Within r²SCAN+rVV10, an Au(111)/spinel-structured MgAl2O4(001) stack (remark: this method failed a lab check: a work of adhesion's change between two substrates) is found to have an interfacial work of separation of 0.680 J m⁻², a Wad (capped at 2γ_metal) of 0.682 J m⁻² and an equilibrium contact angle of 116 deg.

Pm-3m ScRh3(111) on Pm-3m TiIr3(111) was studied in r²SCAN+rVV10, where its interfacial work of separation equals 5.33 J m⁻², its closest atomic contact across the interface equals 2.70 Å and its work function difference (ScRh3 minus TiIr3) equals -0.764 eV.

orthorhombic Bi2TeO6(010) on top of monoclinic AlGa3N4(010) [wurtzite (11-20)] was studied in r²SCAN+rVV10, where its interfacial work of separation equals 2.97 J m⁻², its closest atomic contact across the interface equals 1.79 Å and its interface dipole equals 0.946 eV.